{"formula": "α-cristobalite SiO₂(101) with a single-silanol density of 4.9 nm⁻²", "case": "reaction O-SiH2(NEt2)* + NH2 → O-SiH2(NEtCHMe)* + NH3 (hydrogen abstraction by a radical; following O-H* + SiH2(NEt2)2 → O-SiH2(NEt2)* + HNEt2; the grafted Si is bonded to one O of the surface), simulation cell of area 1.63 nm²", "xc": "RPBE//r2SCAN+rVV10", "remark": "not checked against measurements", "adsorption energy before reaction (negative if bound) [eV]": -0.11}